DFT results

BaSr<sub>3</sub>Cu<sub>2</sub>As<sub>2</sub>O<sub>2</sub> (space group Pm, #6) by DFT (PBEsol) -> orientationally averaged effective hole mass (harmonic average) 0.276 m_0, G<sub>H</sub> 35.45 GPa, Young's modulus (Voigt–Reuss–Hill average) 88.74 GPa, highest phonon frequency at q = 0 for the cell used in the calculation 450.5 cm^-1, Ba<sub>2</sub>CuAsO–Sr<sub>2</sub>CuAsO mixing energy (P21/m endmembers as reference) 15.14 meV atom⁻¹, polycrystalline Poisson's ratio ν (Hill average) 0.252
Sr2Mg4InGe3 (space group P-4m2) by HISS -> D(E) averaged from about 0.4 eV below to about 0.4 eV above E<sub>F</sub> 0.194 states/eV per atom
Ti3VFe4 (space group P4/mmm) by MACE-MPA-0 (machine-learned potential) -> G<sub>H</sub> 92.18 GPa, Young's modulus (Voigt–Reuss–Hill average) 234.7 GPa, elastic stiffness constant C<sub>11</sub> 297.7 GPa, elastic stiffness constant C<sub>12</sub> 103.1 GPa, elastic stiffness constant C<sub>13</sub> 108.0 GPa, elastic stiffness constant C<sub>33</sub> 319.2 GPa
lanthanum gold sulfide (LaAuS<sub>2</sub>) (space group C2/m, #12) by r2SCAN+D3(BJ) -> formation energy from the elements -1.58 eV per atom
Co-Ni-Pt compound Co<sub>8</sub>NiPt<sub>2</sub> (space group Cm, #8) by HSE06 hybrid DFT (remark: doubtful: the cells may be in different spin or electronic states, so their differences needn't come from the stated change) -> highest spin magnetic moment among all atomic sites 2.228 Bohr magnetons
V-Mo compound V<sub>9</sub>Mo<sub>2</sub> (space group C2/m, #12), (110) surface, 11.9 Å film by HSE06 hybrid DFT (remark: doubtful: it includes the strain energy of another functional's geometry) -> surface energy γ 2.93 J m-2
tungsten molybdenum vanadium oxide (W<sub>2</sub>MoVO<sub>8</sub>), (010)-oriented film, about 10 Å thick (on the ordered crystal's own axes), with S for the outermost O by DFT (PBEsol) (remark: doubtful: the cells may be in different spin or electronic states, so their differences needn't come from the stated change) -> electron work function 4.89 eV
SrIn (space group C2/m) by DFT (PBEsol) -> D(E) averaged from about 0.4 eV below to about 0.4 eV above E<sub>F</sub> 0.489 states/eV per atom
Pd-Pb compound PdPb<sub>2</sub> (space group I4/mcm, #140), (100) surface, 17.2 Å film by HISS -> D(E) averaged from about 0.2 eV below to about 0.2 eV above E<sub>F</sub> 0.427 states/eV per atom
Ca-Cu-Sn compound Ca<sub>2</sub>Cu<sub>2</sub>Sn (space group C2/c, #15), (010) surface, 8.4 Å film by r2SCAN meta-GGA -> electron work function 3.17 eV
SnTe3 (space group P4/mmm) by MACE-MPA-0 (machine-learned potential) -> cell volume per atom 32.7 Å^3/atom
MgZr2Ir3 (space group P4/mmm) by DFT-LDA (remark: doubtful: it includes the strain energy of another functional's geometry) -> formation energy from the elements -0.70 eV per atom
Zr<sub>3</sub>S<sub>5</sub>Te (space group P31m, #157) by GLLB-SC -> orientationally averaged effective hole mass (harmonic average) 0.480 m_0
Cd<sub>4</sub>ZnS<sub>4</sub>Se (space group Cm, #8), neutral missing Cd atom (v<sub>Cd</sub>) (site 3 of 4), 30-atom cell, from the pure elements by MACE-MPA-0+D3(BJ) (machine-learned potential) -> formation enthalpy 3.10 eV
PbCd<sub>2</sub>STe<sub>2</sub> (space group P3m1, #156), (11-20) surface, 11.7 Å film by r2SCAN meta-GGA -> CBM depth below vacuum 3.53 eV
Ti-Ta-Ni compound TiTa<sub>5</sub>Ni<sub>2</sub> (space group P-4m2, #115) by r2SCAN meta-GGA -> ρ<sub>calc</sub> 13.90 g/cm^3, mean NN distance 2.583 Å, lattice parameter a 5.059 Å, unit-cell parameter c 4.992 Å, avg. distance from Ni to its 12 NNs 2.816 Å
Mg5YAg6 (space group P2/m), (001) surface, 7.1 Å film by r2SCAN+D3(BJ)+SOC -> electron work function 3.96 eV
Ba-La-Co-Cu compound Ba<sub>3</sub>La<sub>6</sub>Co<sub>2</sub>Cu (space group P-31m, #162) by HSE06 hybrid DFT -> calculated electronic band gap 0.00 eV
Li2CaI4 (space group C2/m), (110) surface, 13.0 Å film by DFT-LDA (remark: doubtful: it includes the strain energy of another functional's geometry) -> surface energy γ 0.24 J m-2
Pd-Rh-Ru compound PdRhRu<sub>12</sub> (space group P2/m, #10) by HSE06 hybrid DFT -> calculated electronic band gap 0.00 eV
Ir-Sn compound IrSn<sub>4</sub> (space group C2/m, #12), neutral H interstitial (H<sub>i</sub>), 30-atom cell, Ir-rich by HSE06 hybrid DFT (remark: doubtful: it includes the strain energy of another functional's geometry) -> formation enthalpy 0.58 eV
dihafnium sulfide (space group P6<sub>3</sub>/mmc, #194), substitutional Y on the Hf site (Y<sub>Hf</sub>), 1 in 16 by vdW-DF-C09 (remark: doubtful: it includes the strain energy of another functional's geometry) -> ΔE<sub>sub</sub> 0.03 eV
Mg-Au-Sn compound Mg<sub>4</sub>Au<sub>2</sub>Sn (space group R-3m, #166), substitutional Pb on the Sn site (Pb<sub>Sn</sub>), 1 in 4 by PBEsol+D3(BJ) -> D(E) averaged from about 0.4 eV below to about 0.4 eV above E<sub>F</sub> 0.335 states/eV per atom
Sc-Fe-Sn compound ScFe<sub>6</sub>Sn<sub>6</sub> (space group P6/mmm, #191) by PBEsol+DMFT -> long-time d-shell moment in the paramagnet (maximum over sites) 1.445 Bohr magnetons, largest instantaneous d-electron local moment 2.135 Bohr magnetons